| Crystal | System | Functional | Remark | Result |
|---|---|---|---|---|
| isolated system of one neutral bromine atom and one neutral iridium atom | lowest state found, a positive value means Ir is the positive end of the dipole | scalar-relativistic r²SCAN | - | electric dipole moment at an internuclear distance of 1.4 Å 0.16 D; electric dipole moment at an internuclear distance of 1.5 Å 0.20 D; electric dipole moment at an internuclear distance of 1.6 Å 0.22 D; electric dipole moment at an internuclear distance of 1.8 Å 0.38 D; electric dipole moment at an internuclear distance of 2 Å 0.83 D; electric dipole moment at an internuclear distance of 2.2 Å 1.94 D |
| gaseous Ru(NHSi(NH2)3)(C2H5)(CO)2 | - | ωB97X-V | - | electric dipole magnitude 4.59 D |
| gaseous La(iPr)3 | - | PBE0-D3(BJ) | - | dipole moment of the molecule, μ 0.44 D; HOMO eigenvalue -5.17 eV; calculated HOMO-LUMO energy gap 4.37 eV; ZPVE 710.9 kJ mol⁻¹; S° at T = 298 K 536 J/(mol K); calculated harmonic wavenumber of the strongest IR absorption band 2981 cm-1 |
| gaseous Al(N(CH3)2)2(CH3O) | - | ωB97X-D3(BJ) | - | electric dipole magnitude 1.06 D |
| gaseous AlCl2(NSi2H6) | name: dichloro(disilylamido)aluminium | ωB97M-V without VV10//ωB97X-D3(BJ) | - | permanent dipole moment (PDM) 0.93 D |
| gaseous In(NMe3) | name: (trimethylamine)indium | ωB97M-V without VV10//ωB97X-D3(BJ) | - | permanent dipole moment (PDM) 3.84 D |
| gaseous V(O)Me2 | name: dimethyloxovanadium | ωB97M-V without VV10//ωB97X-D3(BJ) | - | permanent dipole moment (PDM) 3.07 D |
| gaseous Zr(vinyl)(NMe2)3 | - | PBE0-D3(BJ) | - | dipole moment of the molecule, μ 1.63 D; HOMO eigenvalue -6.03 eV; calculated HOMO-LUMO energy gap 5.58 eV; ZPVE 746.9 kJ mol⁻¹; S° at T = 298 K 594 J/(mol K); calculated harmonic wavenumber of the strongest IR absorption band 2968 cm-1 |
| gaseous BCl2(NMe2) | name: dichloro(dimethylamino)borane | ωB97M-V without VV10//ωB97X-D3(BJ) | - | permanent dipole moment (PDM) 3.11 D |
| an isolated pair of neutral Y and Ir atoms | lowest electronic state found, positive if the Ir end is positive | scalar-relativistic r²SCAN | - | electric dipole moment at an internuclear distance of 0.8 Å -2.89 D; electric dipole moment at an internuclear distance of 0.9 Å -3.56 D; electric dipole moment at an internuclear distance of 1 Å -3.89 D; electric dipole moment at an internuclear distance of 1.1 Å -4.32 D; electric dipole moment at an internuclear distance of 1.2 Å -4.64 D; electric dipole moment at an internuclear distance of 1.3 Å -4.78 D |
| gaseous ZrEtCl | name: chloro(ethyl)zirconium | ωB97M-V without VV10//ωB97X-D3(BJ) | a ground state's spin is unsure | permanent dipole moment (PDM) 3.65 D |
| isolated system of one neutral phosphorus atom and one neutral chromium atom | lowest state found, a positive value means Cr is the positive end of the dipole | scalar-relativistic r²SCAN | - | electric dipole moment at an internuclear distance of 0.2 Å -2.28 D; electric dipole moment at an internuclear distance of 0.25 Å -3.08 D; electric dipole moment at an internuclear distance of 0.3 Å 2.02 D; electric dipole moment at an internuclear distance of 0.35 Å 1.96 D; electric dipole moment at an internuclear distance of 0.4 Å 1.96 D; electric dipole moment at an internuclear distance of 0.45 Å 1.12 D |